[r²SCAN] SmTlZn [P63/mmc, no. 194], (20-23) facet, top layer half a layer of Zn, then Sm: work function Φ = 3.5 eV